PBE0-D3(BJ) on r2SCAN+rVV10 geometries run on Hf2Si2O5N2 with an amorphous structure, reaction Si-N + H2 → Si-H + H-N of one molecule with one Si-N bond, a single 1.69 Å bond taken as typical, Si under attack has 2 Si–O and 2 Si–N bonds, leaving N bridges 3 Si with angles of 120° and 151° to the attacked bond (remark: barely checked against measurements; a learned potential made the glass; other bonds change too; probably about 0.2 eV too low, to judge by coupled cluster on molecules; the search is unsure in glasses with a metal; the attacked bond doesn't fully break) finished: transition-state energy relative to the gas-phase molecule and pristine glass = 2.59 eV, E_act with respect to the molecule's most favorable state next to the bond = 2.90 eV
rev-vdW-DF2 on r2SCAN+rVV10 geometries run on non-crystalline SiOₓ of composition x = 1.5 (Si44O66 cell), reaction Si-O + H2 → Si-H + H-O of one molecule with one Si-O bond, one typical bond, r = 1.6 Å, θ(Si–O–Si) = 156°, nearest neighbors of attacked Si: 4 O, of leaving O: 2 Si (remark: barely checked against measurements; the glass is a bond-switching model; probably about 0.2 eV too low, to judge by coupled cluster on molecules; the attacked bond doesn't fully break; a higher saddle may lie on the way) finished: transition-state energy relative to the gas-phase molecule and pristine glass = 2.45 eV, E_act with respect to the molecule's most favorable state next to the bond = 2.19 eV